Computed values

1. RbNaTcCl6 (space group P-31c): r2SCAN+rVV10 m_e* 19.00 m_e